Al(CH₃CH(CH₂)CH₃)F₂ adspecies on the Al-terminated (100) surface of NiAl by RPBE//rev-vdW-DF2 (remark: the same calculation in rev-vdW-DF2 missed its lab check on binding energies) -> ΔG of adsorption at 200 °C and a pressure of 10 Pa, harmonic adsorbate model -0.35 eV, ΔG of adsorption at 300 °C and a pressure of 10 Pa, harmonic adsorbate model -0.07 eV, ΔG of adsorption at 400 °C and a pressure of 10 Pa, harmonic adsorbate model 0.21 eV
Al(N(CH3)2)2Cp adsorbed on Al-terminated D023-ZrAl3(110) by r2SCAN+rVV10//rev-vdW-DF2 (remark: the same calculation in rev-vdW-DF2 missed its lab check on binding energies) -> ΔG of adsorption at 200 °C and a pressure of 10 Pa, harmonic adsorbate model -1.50 eV, ΔG of adsorption at 300 °C and a pressure of 10 Pa, harmonic adsorbate model -1.15 eV, ΔG of adsorption at 400 °C and a pressure of 10 Pa, harmonic adsorbate model -0.81 eV
SiCl₃CH₃ adsorbate on a Si/Ti-terminated (131) slab of C54-type TiSi₂ (bulk axes a < b < c) by optB88-vdW//rev-vdW-DF2 (remark: the same calculation in rev-vdW-DF2 missed its lab check on binding energies) -> ΔG of adsorption at 200 °C and a pressure of 10 Pa, harmonic adsorbate model 0.18 eV, ΔG of adsorption at 300 °C and a pressure of 10 Pa, harmonic adsorbate model 0.43 eV, ΔG of adsorption at 400 °C and a pressure of 10 Pa, harmonic adsorbate model 0.67 eV
Ir(hfac)(CO)2 adsorbed on Ir(100), hfac: hexafluoroacetylacetonate by rev-vdW-DF2 (remark: this method missed its lab check on binding energies) -> ΔG of adsorption at 200 °C and a pressure of 10 Pa, harmonic adsorbate model -2.08 eV, ΔG of adsorption at 300 °C and a pressure of 10 Pa, harmonic adsorbate model -1.78 eV, ΔG of adsorption at 400 °C and a pressure of 10 Pa, harmonic adsorbate model -1.48 eV
Al(C2H5)2(acac) adsorbed on Al-terminated Ni2Al3(10-11), acac: acetylacetonate by optB88-vdW//rev-vdW-DF2 (remark: the same calculation in rev-vdW-DF2 missed its lab check on binding energies) -> ΔG of adsorption at 200 °C and a pressure of 10 Pa, harmonic adsorbate model -1.35 eV, ΔG of adsorption at 300 °C and a pressure of 10 Pa, harmonic adsorbate model -1.02 eV, ΔG of adsorption at 400 °C and a pressure of 10 Pa, harmonic adsorbate model -0.69 eV
CH₃C(CH₂)OH* on Al/Cu-terminated η2-CuAl(001), Miller indices in the b < c < a setting by rev-vdW-DF2 (remark: this method missed its lab check on binding energies) -> ΔG of adsorption at 200 °C and a pressure of 10 Pa, harmonic adsorbate model -0.35 eV, ΔG of adsorption at 300 °C and a pressure of 10 Pa, harmonic adsorbate model -0.06 eV, ΔG of adsorption at 400 °C and a pressure of 10 Pa, harmonic adsorbate model 0.22 eV
SiCl2I2 adsorbed on Si-terminated HfSi(210) (axes b < c < a) by rev-vdW-DF2 (remark: this method missed its lab check on binding energies; a pose with a barely broken bond is lower; some starts fell apart, so it may be short-lived) -> ΔG of adsorption at 200 °C and a pressure of 10 Pa, harmonic adsorbate model -0.99 eV, ΔG of adsorption at 300 °C and a pressure of 10 Pa, harmonic adsorbate model -0.73 eV, ΔG of adsorption at 400 °C and a pressure of 10 Pa, harmonic adsorbate model -0.47 eV
SiH₃I surface species on ScSi(010) with Sc and Si in the topmost layer (axis lengths c < a < b) by RPBE//rev-vdW-DF2 (remark: the same calculation in rev-vdW-DF2 missed its lab check on binding energies; a pose with a barely broken bond is lower; some starts fell apart, so it may be short-lived) -> ΔG of adsorption at 200 °C and a pressure of 10 Pa, harmonic adsorbate model 0.16 eV, ΔG of adsorption at 300 °C and a pressure of 10 Pa, harmonic adsorbate model 0.41 eV, ΔG of adsorption at 400 °C and a pressure of 10 Pa, harmonic adsorbate model 0.65 eV
C₆H₆ adsorbate on Rh(100) by rev-vdW-DF2 (remark: this method missed its lab check on binding energies) -> ΔG of adsorption at 200 °C and a pressure of 10 Pa, harmonic adsorbate model -1.68 eV, ΔG of adsorption at 300 °C and a pressure of 10 Pa, harmonic adsorbate model -1.42 eV, ΔG of adsorption at 400 °C and a pressure of 10 Pa, harmonic adsorbate model -1.17 eV
Cu(dmap)2 adsorbed on Al-terminated θ-CuAl2(001), dmap: 1-dimethylamino-2-propoxide by r2SCAN+rVV10//rev-vdW-DF2 (remark: the same calculation in rev-vdW-DF2 missed its lab check on binding energies; a bond is so stretched that an adsorbate may be little more than its pieces) -> ΔG of adsorption at 200 °C and a pressure of 10 Pa, harmonic adsorbate model -3.47 eV, ΔG of adsorption at 300 °C and a pressure of 10 Pa, harmonic adsorbate model -3.15 eV, ΔG of adsorption at 400 °C and a pressure of 10 Pa, harmonic adsorbate model -2.84 eV
CH3NH2 adsorbed on Al/Ru-terminated RuAl(110) by optB88-vdW//rev-vdW-DF2 (remark: the same calculation in rev-vdW-DF2 missed its lab check on binding energies) -> ΔG of adsorption at 200 °C and a pressure of 10 Pa, harmonic adsorbate model 0.02 eV, ΔG of adsorption at 300 °C and a pressure of 10 Pa, harmonic adsorbate model 0.26 eV, ΔG of adsorption at 400 °C and a pressure of 10 Pa, harmonic adsorbate model 0.50 eV
Al(C2H5)2I adsorbed on Al/Sc-terminated Al3Sc(111) by r2SCAN+rVV10//rev-vdW-DF2 (remark: the same calculation in rev-vdW-DF2 missed its lab check on binding energies; an adsorbate has partly split; some starts fell apart, so it may be short-lived) -> ΔG of adsorption at 400 °C and a pressure of 10 Pa, harmonic adsorbate model -0.15 eV
Co/Si-terminated CoSi₂(110) with adsorbed SiCl₃I by r2SCAN+rVV10//rev-vdW-DF2 (remark: the same calculation in rev-vdW-DF2 missed its lab check on binding energies) -> ΔG of adsorption at 200 °C and a pressure of 10 Pa, harmonic adsorbate model 0.47 eV, ΔG of adsorption at 300 °C and a pressure of 10 Pa, harmonic adsorbate model 0.73 eV, ΔG of adsorption at 400 °C and a pressure of 10 Pa, harmonic adsorbate model 0.98 eV
cyclo[CH(SiCl3)CHCHCHCH] adsorbed on Si/Ti-terminated Ti5Si3(0001) by r2SCAN+rVV10//rev-vdW-DF2 (remark: the same calculation in rev-vdW-DF2 missed its lab check on binding energies; run without spin, with rev-vdW-DF2's change with spin added; the program warned about an electronic state) -> ΔG of adsorption at 200 °C and a pressure of 10 Pa, harmonic adsorbate model -0.95 eV, ΔG of adsorption at 300 °C and a pressure of 10 Pa, harmonic adsorbate model -0.65 eV, ΔG of adsorption at 400 °C and a pressure of 10 Pa, harmonic adsorbate model -0.35 eV
adsorbed MoOBr on Si-terminated Mo₅Si₃(110) by optB88-vdW//rev-vdW-DF2 (remark: the same calculation in rev-vdW-DF2 missed its lab check on binding energies) -> ΔG of adsorption at 200 °C and a pressure of 10 Pa, harmonic adsorbate model -3.49 eV, ΔG of adsorption at 300 °C and a pressure of 10 Pa, harmonic adsorbate model -3.19 eV, ΔG of adsorption at 400 °C and a pressure of 10 Pa, harmonic adsorbate model -2.89 eV